When Hf2RhCu3 in P4mm is calculated with r²SCAN, the Fermi-level DOS including spin-orbit effects is 0.41 per eV per atom and the cohesive energy E_c including the spin-orbit interaction is 5.20 eV atom⁻¹.
We ran r2SCAN+rVV10 on GeSb3Te6 in P21/m and found that its Fermi-level DOS including spin-orbit effects is 0.32 per eV per atom.